DFT results

When Ag2InBO4 in #82 is calculated with r2SCAN meta-GGA, the net magnetic moment μ is 0.00 Bohr magnetons per atom.

When Li2Rh2C in #123 is calculated with r2SCAN+rVV10, the crystallographic density D_x is 6.11 g cm⁻³, the energy above the lowest-energy combination of other phases is -28 meV atom⁻¹, the energy of cohesion is 4.67 eV atom⁻¹ and the D(E_F) is 0.39 per eV per atom.

When Hf2Fe3Si in #194 is calculated with r2SCAN meta-GGA, the modulus of elasticity in shear is 113 GPa and the tensile modulus is 277 GPa.

When ScCu5 in #216 is calculated with r2SCAN meta-GGA, the lowest antisite pair formation energy is 1.77 eV.

We ran r2SCAN+rVV10 on ScPt2In2 in #164 and found that its ΔH_f is -0.90 eV atom⁻¹.

When Ba3PbO4 in Pmn21 is calculated with r2SCAN meta-GGA, the crystallographic density D_x is 6.85 g cm⁻³, the energy above the lowest-energy combination of other phases is 18 meV atom⁻¹ and the energy of cohesion is 4.95 eV atom⁻¹.

When SrCd2Cl6 in #60 is calculated with r2SCAN meta-GGA, the ΔH_f is -1.85 eV atom⁻¹.

When a (10-11)-oriented surface of FeCo4Ga in #156 is calculated with r2SCAN meta-GGA, the E_surf is 2.34 J/m2.